## amorphous multicomponent oxide with In, Ga and Zn cations in a mole ratio of 1:3:2, hydroxyl's H at an O vacancy holding two H (charge +2)
HSE06 on r2SCAN geometries results
remark: such values missed their lab check, which had only other elements; a learned potential made the glass; some sites include a lasting rearrangement of the glass
site-averaged ²H NMR quadrupolar coupling magnitude C_Q (6 sites): 0.250 MHz
minimum magnitude of the ²H quadrupolar coupling constant C_Q over 6 sites: 0.202 MHz
highest absolute value of C_Q(²H) across 6 sites: 0.286 MHz
spread (1 s.d.) in the absolute value of the nuclear quadrupole coupling constant C_Q of ²H among 6 sites: 0.035 MHz

## amorphous Al2O3 with 7.2 F per nm², intact adsorbed MoF6, coverage 0.90 per nm²
r2SCAN on r2SCAN+rVV10 geometries results
remark: one small patch, and a learned potential made the glass; the surface is metastable, as it has a lower form; at best metastable, as a reacted form is lower
E_vac(with adsorbate) − E_vac(without adsorbate): -0.88 eV

## the reaction NH3* + Br* → NH2* + HBr* on Si-terminated TaSi2(10-12)
harmonic transition-state theory on r2SCAN+rVV10//rev-vdW-DF2 results
remark: the same calculation in rev-vdW-DF2 missed its lab check on barriers
log10 k_fwd (s⁻¹ per site, unit coverages) at 200 °C: -1.0
log10 k_fwd (s⁻¹ per site, unit coverages) at 300 °C: 1.5
log10 k_fwd (s⁻¹ per site, unit coverages) at 400 °C: 3.2
log10 of the reverse rate constant in s⁻¹ at 300 °C, per site at unit coverages: 7.8

## Al/Rh-terminated RhAl(110) with adsorbed CH3CHCHC(CH3)O
rev-vdW-DF2 results
zero-point energy change on adsorption (ΔZPE): 0.02 eV
net Bader charge of the adsorbate: -0.85 e
ΔΦ_ads at an area of 1.01 nm² per adsorbate: -0.60 eV
top harmonic vibrational frequency of the adsorbed species: 3035 cm^-1

## SiHCl3 adsorbed on silicon (100)-(2×1) with one OH and one H on every dimer, the OH groups lined up on the same side of the row, intact molecule, surface coverage 0.85 nm^-2
r2SCAN+rVV10 results
remark: at best metastable, as a reacted form is lower in r2SCAN+rVV10
net Bader charge of the adsorbate: 0.00 e
vacuum level shift ΔE_vac due to adsorption: 0.24 eV

## α-cristobalite SiO2(101) with 4.9 single silanols per nm², band of the O-H stretch of hydrogen-bonded OH bonded to Si (2 modes per cell) at the reacting site before the step Hf-O-H* + SiCl4 → Hf-O-SiCl3* + HCl (earlier: HfCl4 binds at O-H and loses Cl as HCl, then H2O replaces the grafted group's Cl with OH, releasing HCl (three times)), 1.6 nm² cell
rev-vdW-DF2 results
remark: such values missed their lab check in r2SCAN+rVV10
intensity-weighted average harmonic wavenumber: 3206 cm^-1

## gaseous SiMe3(CH2Ph)
PBE0-D3(BJ) results
shortest Si-C bond in the coordination sphere of the central atom: 1.872 Å
longest center-to-ligand Si-C distance: 1.896 Å
IAO charge on the central Si: 1.19 e
Bader partial charge on the Si centre: 2.83 e

## polar orthorhombic Pca2₁ Hf0.5Zr0.5O2 with La on an Hf site paired with a vacant O site at the 180° domain wall on (010), Pbca-type DW (tetragonal-mode reversal, no polar-layer shift), alternating (001) cation planes, charge state +1, complex at (0, 0, 0) and (0.25, -0.25, -0.25) of the nonpolar parent, 3-coordinate O site, 53 Å² of DW per complex, DW migration with O crossing the cation plane
PBEsol on r2SCAN+rVV10 geometries results
remark: not checked against measurements; the defect partly reverses its neighbours; the defect changes its form as the wall passes; a layer can be half reversed, so the wall's places are only nominal; a lower path may be missing; a lower form on the path isn't counted; a well on the path isn't counted; an upper bound; uncorrected for its images' field, which can attract the wall
easier-direction activation barrier for a domain-wall step across the defect: 1.234 eV
barrier to the wall stepping through the defect in the less favourable direction: 1.451 eV

## wurtzite zinc(II) oxide [P63mc], point defect Mn_Zn, M_tot = 3 μ_B at q = +2, M_tot = 4 μ_B at q = +1
hybrid DFT (HSE06) results
remark: such energies were too low in their lab check
vertical PL energy, conduction band electron captured by the defect at q = +2: 1.14 eV
E_opt (vertical), hole photoionization to the valence band from charge +2: 1.40 eV

## wurtzite-structure GaN containing 12.5 at.% zinc and 12.5 at.% zirconium relative to total cations, cell and ions relaxed to zero stress, one Ga36Zn6Zr6N48 SQS cell, single ferroelectric domain
DFT (PBEsol) results
remark: the same calculation in r2SCAN+rVV10 missed its lab check
d33: 9.7 pm/V
d31: -4.0 pm/V
d15: -3.6 pm/V
effective piezoelectric coefficient d33,f of a clamped film along c: 6.40 pm/V

## surface reaction Ti(NH2)F4(ads) + H(ads) → Ti(NH2)F3(ads) + HF(ads) on N/Ti-terminated TiN(100)
harmonic transition-state theory on rev-vdW-DF2 results
remark: this method missed its lab check on barriers; a reactant or product has no intact minimum
log10 k_fwd (s⁻¹ per site, unit coverages) at 200 °C: -4.4
log10 k_fwd (s⁻¹ per site, unit coverages) at 300 °C: -1.3
log10 k_fwd (s⁻¹ per site, unit coverages) at 400 °C: 0.9

## amorphous multicomponent oxide with In, Ga and Zn cations in a mole ratio of 4:2:3, O atom (neighbours Zn at 1.93 Å (which has 4 O), Zn at 2.06 Å (4 O), Zn at 2.07 Å (4 O), In at 2.18 Å (5 O); 2.58 Å from the defect) at an O vacancy (charge +2; the missing O was bonded to 2 In and 2 Zn; nearest metals In at 2.2 Å, Zn at 2.3 Å, Zn at 2.4 Å, In at 2.5 Å and In at 3.4 Å), broadened by 1 eV, energy scale aligned to the experimental peak of ZnO
r2SCAN with half a core hole results
remark: such values missed their lab check; a learned potential made the glass
X-ray absorption onset E_onset at the O K edge (0.25 Mb criterion): 531.40 eV
spectral centroid E_c of the oxygen K-edge absorption in the range 528 to 548 eV: 538.63 eV
O K-edge XANES peak energy (peak 1 of 3): 534.9 eV
photon energy of O K-edge absorption peak 2 of 3: 536.8 eV
O K-edge absorption peak energy (3rd of 3 peaks): 539.5 eV

## the aqueous cleavage of the Si-O bond of Si(OH)2-O in the ring Si(OH)2O(SiH2O)4 (a cluster model of SiO2) by acid hydrolysis with H3O⁺, 3 further explicit waters, etchant at 1 mol/L, associative path
r2SCAN-D4/SMD//B3LYP-D4 results
remark: this method missed its lab check; probably too high, as the hydronium must stay beside the bond
activation free energy at 25 °C (largest rise from the reactants or any earlier minimum): 82.3 kJ/mol
log10 of the Eyring rate constant per bond (s⁻¹) at 25 °C and 1 M etchant: -1.6

## reactant complex (RC) for SiCl3(CH2CH2CH3) + HOSiH2OSiH2OH → SiCl2(CH2CH2CH3)(OSiH2OSiH2OH) + HCl in the gas phase, singlet; path: proton relay through the neighboring OH; second reactant: a molecular model of a pair of neighbouring silanols; surface modeled: silica
PBE0-D3(BJ)//ωB97X-D3(BJ) results
remark: not checked against measurements
enthalpy relative to the separated reactants at 298 K: -26.6 kJ/mol

## Mn adatom on a free-standing 1H-WSe2 monolayer containing a single top-layer Se vacancy, adsorption from the upper side, relaxed
r2SCAN+rVV10 results
Bader charge on the Mn atom: 0.55 e
Hirshfeld magnetic moment of Mn: 3.89 Bohr magnetons
total spin magnetic moment: 3 Bohr magnetons
nearest-neighbour Mn–W distance: 2.63 Å

## CHCN adsorbed on Si-terminated CoSi2(111)
rev-vdW-DF2 results
minimum bond length from adsorbed-species carbon to surface silicon: 1.89 Å
minimum bond length from adsorbed-species carbon to surface cobalt: 2.14 Å
minimum bond length from adsorbed-species nitrogen to surface silicon: 1.85 Å
r(C–H) within the adsorbate: 1.10 Å
d(C–C) in the adsorbate: 1.36 Å
r(C–N) within the adsorbate: 1.23 Å

## amorphous In-Ga-Zn oxide (In:Ga:Zn = 3:2:1), H atom (of a hydroxyl; nearest O at 0.976 and 1.97 Å; its O has Ga at 1.90 Å (which has 4 O), In at 2.21 Å (6 O)) at interstitial H (charge +1; as a hydroxyl; nearest metals Ga at 2.4 Å, Ga at 2.7 Å, In at 2.8 Å, Ga at 3.1 Å and Ga at 3.4 Å)
HSE06 on r2SCAN geometries results
remark: such values missed their lab check, which had only other elements; a learned potential made the glass
C_Q (e²qQ/h) of ²H: 0.263 MHz
electric-field-gradient (EFG) asymmetry η: 0.10

## P21/c Hf0.5Zr0.5O2 with 6.25% of the cations replaced by Si, epitaxially strained to the (001) plane of the polar phase at +3% biaxial strain, in its own lowest-energy orientation, single Hf15Zr15Si2O64 SQS
r2SCAN+rVV10 results
Bader charge of Si (average): 3.29 e
Bader charge of Hf (average): 2.72 e
Bader charge of Zr (average): 2.68 e
Bader charge of O (average): -1.37 e

## gas-phase dissociative ionization e⁻ + ZnMe(OEt) → Zn(OEt) + CH3⁺ + 2 e⁻
B2GP-PLYP-D3(BJ)//ωB97X-D3(BJ) results
remark: not checked against measurements
thermodynamic threshold (T = 0 K): 12.92 eV

## the gas-phase reaction WHCl5 → WCl5 + H
r2SCAN-D4//PBE0-D3(BJ) results
remark: not checked against measurements; spin-orbit coupling is treated only roughly
bond dissociation enthalpy at 298 K: 148.3 kJ/mol

## beta-trisilicon tetranitride, point defect P_N, ground-state configuration in each charge state
hybrid DFT (HSE06) results
remark: not checked against measurements
algebraically smallest eigenvalue of P_ij, the elastic dipole tensor, in the 0 charge state (positive if the crystal expands): 5.8 eV
P_2 (q = 0), elastic dipole tensor eigenvalue with P_1 ≤ P_2 ≤ P_3 (positive for expansion): 20.4 eV
largest eigenvalue of the defect force-dipole tensor at charge 0 (positive when the defect expands the lattice): 27.1 eV

## beta-Ga2O3 [C2/m], F on O's site next to a vacancy of O, in the lowest form on its migration path
DFT (PBEsol) results
remark: the pair may not be bound; a rival form or path lies close; not checked against measurements
lowest of the three principal elastic dipole components, charge +3, Fermi level pinned to the VBM (positive = lattice dilation): 3.3 eV
P_2 (principal elastic dipole components ordered P_1 ≤ P_2 ≤ P_3, positive = expansive), q = +3, E_F = E_VBM: 8.1 eV
maximum eigenvalue of the elastic dipole tensor P_ij for q = +3 and E_F = E_VBM (positive = expansive): 12.9 eV

## *C2H6 → *C2H5 + *H over Pt(111)
harmonic transition-state theory on rev-vdW-DF2 results
remark: this method missed its lab check on barriers
log10 k_f(200 °C) in s⁻¹: 6.5
log10 k_f(300 °C) in s⁻¹: 7.4
log10 k_f(400 °C) in s⁻¹: 8.1
log10 of the reverse rate constant in s⁻¹ at 300 °C, per site at unit coverages: 6.1
log10 of the reaction probability per gas-surface collision at 300 °C: -4.2

## Pca2_1 HfO2:Mo with 6.25% Mo and 3.12% charge-compensating vacancies, both on the cation sublattice, unstressed, a single quasi-random Hf29Mo2O64 supercell, uniform P reversal in which polar and spacer layers trade places
DFT (LDA) results
remark: not checked against measurements
energy of the switched state referenced to the as-built state, dopants staying on the same sites: 6.6 meV per formula unit
P_s = ΔP/2 along the c axis: 59.6 μC cm⁻²